4H-SiC (P63mc, no. 186), pair made of a vanadium atom occupying a Si lattice site and a Cl atom occupying a C lattice site, 4H polytype, charge +1, spin 3/2, on the quasi-cubic site of C and the quasi-cubic site of Si, about Cs symmetry, nucleus: Si with 4 C at 1.85 to 1.93 Å, 2.7 Å from the atom with the most spin, mean of 2 alike | PBEsol on HSE06 geometries | net spin on the atom (in its Voronoi cell): 0.026 electrons
m-HfO2, Cu_i–Lu_Hf center, charge -1, spin 1/2, about C1 symmetry, nucleus: Hf with 7 O at 2.03 to 2.28 Å, 4.31 Å from the atom with the most spin | PBEsol on HSE06 geometries (remark: this charge is never the stable one) | net spin on the atom (in its Voronoi cell): 0.024 electrons
HfZrO4 (Pc, no. 7), Si_Hf–La_Hf center, polar orthorhombic phase, Hf and Zr in alternate (001) planes, charge 0, spin 1/2, about C1 symmetry, nucleus: La with 8 O at 2.32 to 2.91 Å, part of the defect, 4.56 Å from the atom with the most spin | hybrid DFT (HSE06) (remark: a lower, rearranged state exists) | net spin on the atom (in its Voronoi cell): 0.006 electrons | net s spin on the atom (in its PAW sphere): 0.001 electrons | net p spin on the atom (in its PAW sphere): 0.003 electrons | net d spin on the atom (in its PAW sphere): 0.001 electrons | net f spin on the atom (in its PAW sphere): 0.001 electrons